Compound; Space group; Case; Theory; Remark; Result
KInSe2; No. 115; -; DFT-PBEsol; doubtful: the cell is unstable against strain in DFT; "single-crystal elastic constant C11 50.17 GPa; single-crystal elastic constant C12 6.43 GPa; single-crystal elastic constant C13 21.04 GPa; single-crystal elastic constant C33 57.83 GPa; single-crystal elastic constant C44 -10.25 GPa"
TaWMoAs3; Amm2; -; DFT-PBEsol; -; enthalpy of formation -0.26 eV atom⁻¹
orthorhombic GdScO3; -; under biaxial strain of -1.5% in the (001) plane, other dimensions fixed; rigid-ion Morse (force field); -; "elastic strain energy 7.078 meV per atom; direction-averaged in-plane stress σ_ip (positive for tension) -6.197 GPa"
CdZnSn; No. 187; at 8 GPa; DFT-PBE; -; density of electronic states g(E) within roughly 0.2 eV on either side of the Fermi level 0.409 states/eV per atom